First-principles data

Ir4Ni3Ga in I4/mmm by MACE-MPA-0 (machine-learned potential) (remark: without LO-TO splitting) → highest Γ-point phonon frequency 237 cm^-1
PrCoC2 in Cc by PBEsol+SOC → net spin moment 0.5 μB/atom
Pd8CuAgIn6 in I4/mmm by SevenNet-l3i5 (machine-learned potential) → atomic volume 17 Å³ per atom
Pb7SnS6Se2 in C2/m by hybrid DFT (HSE06) → minimum first-shell distance around Se 3.040 Å, maximum distance from Se to its first-shell neighbors 3.077 Å